formula  symmetry  case  theory  remark  result
Mg2Cd2ZnTe5  I-4m2  In substituting for Cd, 25% In  optB86b-vdW+U  doubtful  total spin moment per cell 0.255 Bohr magnetons; largest single-site spin moment (m_max) 0.055 Bohr magnetons
Rb2CuVS4  Fddd  Sn substituting for V, 1 in 4  SOGGA  -  total spin moment per cell 0.960 Bohr magnetons; largest single-site spin moment (m_max) 0.146 Bohr magnetons
Be2Zn5S4Se3  R3m  Bi substituting for Se (site 1 of 3), 1 in 9  GGA-PBEsol  doubtful: the moment doesn't fit the electron count, so bands are partly filled on this k-mesh  total spin moment per cell 0.721 Bohr magnetons; largest single-site spin moment (m_max) 0.115 Bohr magnetons
Ag3 P1 Se4  #31  Ni replacing Ag (site 2 of 2), 1/12 substitution  GGA-PBEsol  -  total spin moment per cell 1 Bohr magnetons; largest single-site spin moment (m_max) 0.535 Bohr magnetons
Cd1 K2 S4 Sn1  #5  neutral K self-interstitial, 32-site supercell  r²SCAN  -  total spin moment per cell 1 Bohr magnetons; largest single-site spin moment (m_max) 0.204 Bohr magnetons
Ba2LaRuO6  P-1  neutral Ba interstitial, 30-atom cell  GGA-PBEsol  not the ground state  total spin moment per cell 7 Bohr magnetons; largest single-site spin moment (m_max) 1.365 Bohr magnetons
scheelite-type lutetium orthovanadate  #88  Pt replacing vanadium, 1/4 substitution  WC  -  total spin moment per cell 1 Bohr magnetons; largest single-site spin moment (m_max) 0.354 Bohr magnetons
akimotoite (MgSiO3)  R-3  In substituting for Si, 1 in 8  GGA-PBEsol  -  total spin moment per cell 1 Bohr magnetons; largest single-site spin moment (m_max) 0.085 Bohr magnetons
lithium orthoniobate  #217  Zn replacing Li, 1/12 substitution  r2SCAN+D3(BJ)  -  total spin moment per cell 1 Bohr magnetons; largest single-site spin moment (m_max) 0.326 Bohr magnetons
ScSbO4  P21/c  neutral Sb vacancy, 24-atom cell  LAK  -  total spin moment per cell 5 Bohr magnetons; largest single-site spin moment (m_max) 0.991 Bohr magnetons
dicalcium aluminate  #69  Zn replacing Al (4-fold site), 1/8 substitution  HSE06  doubtful  total spin moment per cell 0.500 Bohr magnetons; largest single-site spin moment (m_max) 0.121 Bohr magnetons
Ge1 Ni2 Zn3  #227  Fe replacing Ni, 1/8 substitution  BEEF-vdW  doubtful  total spin moment per cell 2.169 Bohr magnetons